Task: estimate the GGA-PBEsol result for the (110) surface of fergusonite YNbO4 (C2/c) (9.5 Å film).
Answer: conduction band minimum below the vacuum level 1.93 eV

Q: What does HSE06@PBE give for the (10-10) surface of wurtzite AlAs (P63mc) (17.4-Å-thick slab)?
A: The conduction band minimum below the vacuum level is 3.52 eV.
When AlAs (F-43m) is measured, the electron affinity is 3.5 eV (300 K).

Task: estimate the GGA-PBE result for the (100) surface of LaSi2TaO8 (I-4m2) (10.3 Å film).
Answer: conduction band minimum below the vacuum level 3.89 eV

Task: estimate the GGA-PBE result for the (110) surface of galena (PbS) (8.5-Å-thick slab).
Answer: conduction band minimum below the vacuum level 3.27 eV
Experimentally, PbS (Fm-3m) has an electron affinity of 4.6 eV (300 K).

Task: estimate the GGA-PBE result for the (11-20) surface of AlAsB2P2 (P3m1) (7.0-Å-thick slab).
Answer: conduction band minimum below the vacuum level 4.62 eV

Task: estimate the r2SCAN+D4 result for the (100) surface of AuKS (Cmcm) (12.5-Å-thick slab).
Answer: conduction band minimum below the vacuum level 2.17 eV

Task: estimate the GGA-PBEsol result for the (110) surface of CdTe2Zn (I-42d) (6.7-Å-thick slab).
Answer: conduction band minimum below the vacuum level 3.68 eV

Q: What does GGA-PBE give for the (100) surface of Mg3O5Zn2 (C2/m) (17.5-Å-thick slab)?
A: The conduction band minimum below the vacuum level is 3.88 eV.

Q: What does GGA-PBE give for the (110) surface of chalcopyrite AlCuTe2 (8.5-Å-thick slab)?
A: The conduction band minimum below the vacuum level is 3.88 eV.

Q: What does DFT-LDA give for a two-dimensional crystal of Sb2Se3 (Pnma) (1-layer-thick film)?
A: The conduction band minimum below the vacuum level is 4.70 eV.
Experiment gives Sb2Se3 (Pnma) an electron affinity of 4.15 eV.

Task: estimate the HSE06@PBE result for a two-dimensional crystal of Ge2SSe (P21/m) (1-layer-thick film).
Answer: conduction band minimum below the vacuum level 3.08 eV

Q: What does PBE0@PBE give for the (11-20) surface of MgSSeZn (P3m1) (6.0-Å-thick slab)?
A: The conduction band minimum below the vacuum level is 2.81 eV.